We ran HISS on PbRuTeO<sub>6</sub> (P312) ((0001) biaxial strain, ε = -2%) and found that its mean atomic volume is 13.8 Å³/atom.

We ran Tersoff (force field) on Ge3Si11 (R3m) and found that its mean atomic volume is 20.6 Å³/atom.

When RhIn<sub>2</sub> (I4/mcm) is calculated with BEEF-vdW, the mean atomic volume is 20.9 Å³/atom.

When K2CdGeS4 (I-4) is calculated with SCAN+rVV10, the mean atomic volume is 26.2 Å³/atom.

When TaNiCu (P-6m2) is calculated with DFT-PBEsol, the mean atomic volume is 13.0 Å³/atom.

We ran DFT-r2SCAN on Ir<sub>4</sub>GeSi (P4mm) and found that its mean atomic volume is 14.7 Å³/atom.

When Cd<sub>3</sub>ZnO<sub>4</sub> (P-43m) ((110) biaxial strain, ε = -1%) is calculated with r²SCAN+D3(BJ)-ATM, the mean atomic volume is 14.8 Å³/atom.

When Cd<sub>3</sub>HgZn<sub>2</sub>Te<sub>6</sub> (Cm) ((100) biaxial strain, ε = +3%) is calculated with HISS, the mean atomic volume is 33.2 Å³/atom.